crystal & space group & case & functional & remark & result \\
\hline
trigonal Mn$_3$Se$_2$S$_4$ & P3m1, #156 & - & HSE06 & - & calculated band gap E$_g$ 0.00 eV \\
tetragonal In$_4$S & I4/m, #87 & (3 0 1)-oriented surface & r²SCAN+rVV10 & - & γ$_{surf}$ 0.46 J m-2 \\
tetragonal In$_2$Au$_4$Na & I4/mcm, #140 & - & anisotropic Eliashberg theory in r²SCAN & - & anisotropic Eliashberg T$_c$ (r2SCAN) 1.0 K \\
Hf3ZrO8 & P2 & (11-1) surface & r2SCAN & - & γ$_{surf}$ 1.47 J m-2 \\
orthorhombic AlCo$_2$Sc$_2$ & Immm, #71 & - & r2SCAN & - & volume per atom 15.8 Å3/atom \\
La4Ni3O10 & I4/mmm & (001) surface & r2SCAN & - & γ$_{surf}$ 1.09 J m-2 \\
cubic InHg$_7$ & Fm$\bar{3}$m, #225 & - & r²SCAN, for the best-conducting or the mean polarisation & above a zero of ε1 at 1.46 eV that is too damped to count & lowest plasmon energy for the most conductive or the average polarisation 9.19 eV \\
orthorhombic IrFe$_2$ & Cmcm, #63 & (1 3 1)-oriented surface & r2SCAN & - & E$_{vac}$ − E$_F$ 4.94 eV \\
chalcopyrite CdSiAs$_2$ & - & gap: HSE06, wavelength: 589, thickness: 500 & r²SCAN with spin-orbit coupling, by independent particles and with the shift to HSE06's gap & - & spread in the absorption edge across light polarizations with SOC 0.27 eV; linear absorption coefficient at a wavelength of 589 nm including spin-orbit effects 3.96 per μm; maximum theoretical photovoltaic efficiency of a 500 nm thick absorber layer including spin-orbit coupling 25.6 %; ε$_∞$ (IPA+SOC) 10.68 \\
La2Mo3O12 & C2/c & (110) surface & r2SCAN & - & ionization potential 8.29 eV \\
tetragonal HgCu$_2$O$_4$ & I4$_1$/a, #88 & - & r2SCAN & - & compression modulus 142 GPa \\
orthorhombic AgTe$_5$ & Cmcm, #63 & (2 0 1)-oriented surface & r²SCAN+rVV10 & - & γ$_{surf}$ 0.39 J m-2 \\